Simulation summary

- MnS₂ in Pnnm, +0.75% axial strain in the [100] direction: PBE magnetic moment per atom 0.0 Bohr magnetons per atom
- NbVO₄ in P-42₁m, ferromagnetically ordered: PBE magnetic moment per atom 0.3 Bohr magnetons per atom
- FePtNi6 in P4/mmm, +2.25% shear strain between [100] and [001]: PBEsol magnetic moment per atom 0.9 Bohr magnetons per atom
- FePtRbF₅ in Imma: r2SCAN magnetic moment per atom 0.0 Bohr magnetons per atom